DFT results

| formula | space group | case | method | length of the most stretched Mo–Al bond at 38.5% shear strain [Å] |
|---|---|---|---|---|
| Mo$_{3}$Al | No. 223 | Cr$_{3}$Si-type, (001)[010] shear, other stress components relaxed | r²SCAN | 3.328 |